DFT results

compound	space group	functional	result
RbScMgBr₆	P312	MACE-MPA-0 (machine-learned potential)	stiffness matrix element C44 3.24 GPa; Poisson's ratio (Voigt–Reuss–Hill average) 0.297; polycrystalline longitudinal elastic wave velocity vl 2.378 km/s; isotropic aggregate VS 1.277 km/s; ΘD (elastic) 126.9 K
SrCdO₂	R3̄m	SevenNet-l3i5 (machine-learned potential)	stiffness matrix element C44 34.47 GPa; Poisson's ratio (Voigt–Reuss–Hill average) 0.345; polycrystalline longitudinal elastic wave velocity vl 4.679 km/s; isotropic aggregate VS 2.278 km/s; ΘD (elastic) 305.6 K
Hf2NiSn3	R-3m	PET-OMat-S (machine-learned potential)	stiffness matrix element C44 36.27 GPa; Poisson's ratio (Voigt–Reuss–Hill average) 0.334; polycrystalline longitudinal elastic wave velocity vl 3.754 km/s; isotropic aggregate VS 1.874 km/s; ΘD (elastic) 229.1 K
Al₇PAs₆	R3m	PET-OMat-S (machine-learned potential)	stiffness matrix element C44 36.14 GPa; Poisson's ratio (Voigt–Reuss–Hill average) 0.253; Vickers hardness HV from an empirical formula 6.174 GPa; polycrystalline longitudinal elastic wave velocity vl 6.004 km/s; isotropic aggregate VS 3.452 km/s; ΘD (elastic) 400.6 K
CdZn4SeTe4	R3m	Stillinger-Weber (force field)	stiffness matrix element C44 21.46 GPa; Poisson's ratio (Voigt–Reuss–Hill average) 0.320; polycrystalline longitudinal elastic wave velocity vl 3.820 km/s; isotropic aggregate VS 1.965 km/s; ΘD (elastic) 215.3 K
CaMgZn₂Al₂	P3̄m1	MACE-MPA-0 (machine-learned potential)	stiffness matrix element C44 22.04 GPa; Poisson's ratio (Voigt–Reuss–Hill average) 0.251; polycrystalline longitudinal elastic wave velocity vl 4.960 km/s; isotropic aggregate VS 2.861 km/s; ΘD (elastic) 347.6 K
In₅AlSb₄As₂	P3m1	PET-MAD-S 1.6 (machine-learned potential)	stiffness matrix element C44 18.54 GPa; Poisson's ratio (Voigt–Reuss–Hill average) 0.298; Vickers hardness HV from an empirical formula 3.379 GPa; polycrystalline longitudinal elastic wave velocity vl 3.798 km/s; isotropic aggregate VS 2.035 km/s; ΘD (elastic) 213.8 K
MgScAu2	P63/mmc	PET-MAD-S 1.6 (machine-learned potential)	stiffness matrix element C44 19.66 GPa; Poisson's ratio (Voigt–Reuss–Hill average) 0.342; polycrystalline longitudinal elastic wave velocity vl 3.690 km/s; isotropic aggregate VS 1.810 km/s; ΘD (elastic) 225.3 K